DFT results

HSE06-D3(BJ)//r²SCAN+rVV10 predicts that the reaction In-O-H* + ZrCl4 → In-O-ZrCl3* + HCl (next cycle's ligand exchange; following O-H* + InMe3 → O-InMe2* + CH4 and then O-InMe2* + H2O → O-InMe(OH)* + CH4 and then O-InMe(OH)* + H2O → O-In(OH)2* + CH4; the grafted In is bonded to one O and one OH of the surface) on α-cristobalite SiO2(101) with 4.9 single silanols per nm² (1.63 nm² cell) (remark: r2SCAN+rVV10 missed its lab check on barriers; a lower path may exist; the starting surface has a lower form) has a barrier height ΔE‡ referenced to the adsorbed reactant state of 1.20 eV, an energy of the transition state with respect to the infinitely separated reactants of -0.87 eV, a transition-state energy relative to the adsorbed products of 0.03 eV and an effective barrier with desorption included (largest climb from any state to a later one along the reaction path) of 1.48 eV.